Calculated properties

## LaYSc2O6 (Cm), +2% biaxial strain in the (001) plane, other dimensions held
LDA results
energy difference ΔE with respect to the unstrained lattice: 7.964 meV atom⁻¹
average in-plane stress (tensile positive): 5.136 GPa

## rhombohedral YInO3 (yttrium indium oxide) (R32, #155)
PBEsol results
stiffness matrix element C33: 194.2 GPa
stiffness matrix element C44: 60.31 GPa
polycrystalline Poisson's ratio ν (Hill average): 0.331
isotropic aggregate V_P: 6.201 km s⁻¹
polycrystalline transverse sound velocity: 3.117 km s⁻¹
θ_D from elastic constants: 435.9 K